DFT results

At the r²SCAN+rVV10 level, 2H-SnS$_2$ [#164] (-1.6% (10$\bar{1}$0) biaxial strain) shows an energy relative to the unstrained cell of 3.771 meV/atom and a mean in-plane stress, positive in tension of -1.491 GPa. According to r2SCAN, chalcopyrite CuBSe2 [I-42d] (-1.5% uniaxial strain along [110]) has an energy relative to the unstrained cell of 1.785 meV/atom and a uniaxial stress, positive in tension of -2.277 GPa. According to PET-OMAD-S+D3(BJ) (machine-learned potential), corundum-type In$_2$O$_3$ (+0.75% (11$\bar{2}$0) biaxial strain) has an energy relative to the unstrained cell of 1.025 meV/atom and a mean in-plane stress, positive in tension of 1.715 GPa. According to SG4, NiAs-type BaO (uniaxial strain ε = +1.2% along [1$\bar{1}$00]) has an energy relative to the unstrained cell of 0.566 meV/atom and a uniaxial stress, positive in tension of 0.876 GPa.